Simulation summary

Mo$_{2}$O$_{6}$·H$_{2}$O (P$\bar{1}$, No. 2) by r²SCAN+rVV10 (remark: without LO-TO splitting) → top optical phonon 3593 cm-1
rhombohedral PbCsF$_{3}$ by hybrid DFT (HSE06) (remark: without LO-TO splitting) → top optical phonon 401 cm-1
AlLi$_{3}$F$_{6}$ (R$\bar{3}$, No. 148) by DFT (PBEsol) (remark: without LO-TO splitting) → top optical phonon 596 cm-1
BeN$_{3}$Cl (P2/c, No. 13) by DFT (r2SCAN) (remark: without LO-TO splitting) → top optical phonon 2426 cm-1